Computed values

bare monoclinic HfO2(-111), surface Hf atom (bonded to 6 O, and to N of the adsorbate; 1.2 Å below the adsorbate-free surface's top heavy atom) beside reacted SiMe3(NHSiMe3) (split into C3H9Si (on O) and C3H10NSi (on Hf)), coverage 0.76 per nm² / PBEsol ΔSCF on r2SCAN+rVV10 geometries (remark: its lab check passed, but had no case like this; other products may be lower; less sure for a transition metal in a compound) / Hf 4f7/2 relative binding energy (substrate line set to zero) -0.31 eV